Cd3PdRb [#74] by r2SCAN+rVV10 => net magnetic moment μ 0.00 Bohr magnetons per atom
NiO2 [#205] by DFT-r2SCAN => net magnetic moment μ 0.00 Bohr magnetons per atom
ordered HgTe0.75Se0.25 [#215] by r2SCAN+rVV10 => net magnetic moment μ 0.00 Bohr magnetons per atom
Al2CuIr [#67] by r2SCAN+rVV10 => net magnetic moment μ 0.00 Bohr magnetons per atom